Calculations on InLaCd₂Si (No. 107) (on the lattice of Mg2LaInSi) with r²SCAN yield a mean distance to the nearest neighbour of 2.816 Å and a mean distance from the Cd site to its 8 nearest neighbours of 2.981 Å.
With r²SCAN, we obtain for Fe5CoNi (Cm) (-4.5% biaxial strain in the (100) plane, other dimensions held) a mean distance to the nearest neighbour of 2.356 Å, a shortest distance from Ni to its first shell of neighbours of 2.366 Å and a longest distance from Ni to its first shell of neighbours of 2.856 Å.
Calculations on europium oxybromide (No. 129) (+2.4% uniaxial strain along [001], other dimensions held) with rev-vdW-DF2 yield a mean distance to the nearest neighbour of 2.601 Å, a shortest distance from Eu to its first shell of neighbours of 2.302 Å and a longest distance from Eu to its first shell of neighbours of 2.302 Å.
With r²SCAN, we obtain for Ga₃InAsSb₃ (No. 38) (on the lattice of InAl3AsSb3) a mean distance to the nearest neighbour of 2.593 Å and a mean distance from the Ga site to its 4 nearest neighbours of 2.641 Å.